formula & symmetry & functional & result \\
\hline
cubic Ag₄HF₃ & Pm3̄m & r2SCAN & hole mass (harmonic mean over directions) 0.650 m_e \\
monoclinic Rb₂LiTlI₄ & P2/m & r2SCAN+rVV10+SOC & hole mass (harmonic mean over directions) 0.936 m_e \\
NaScS2 & P-3m1 & PBEsol & hole mass (harmonic mean over directions) 0.462 m_e; shear modulus (Hill average) 33.71 GPa; Young's modulus (Hill average) 83.91 GPa; elastic constant C11 116.8 GPa; elastic constant C12 37.32 GPa \\
hexagonal ZnWN₂ & P6₃/mmc & MGGAC & hole mass (harmonic mean over directions) 0.653 m_e \\